Simulation summary

compound; system; theory; remark; Hf–O bond length [Å]; shortest Hf–N bond length [Å]; largest bonded Hf–N distance [Å]; shortest adsorbate–surface Hf–O distance [Å]; d_max(Hf–O_surf) [Å]; height z (z = 0 at the top heavy atom of the adsorbate-free surface) [Å]
α-cristobalite SiO2(101) with 4.9 single silanols per nm²; "Hf atom (in C7H19HfN2O; bonded to O and 2 N, and to 2 O of the surface) of the adsorbed product of the step O-Hf(NEtMe)3* + MeOH → O-Hf(NEtMe)2(OMe)* + HNEtMe (earlier: Hf(NEtMe)4 binds at O-H and loses NEtMe as HNEtMe), coverage 0.61 per nm²"; r2SCAN+rVV10; the product may have lower forms; 1.99; 2.02; 2.03; 1.98; 2.56; 1.4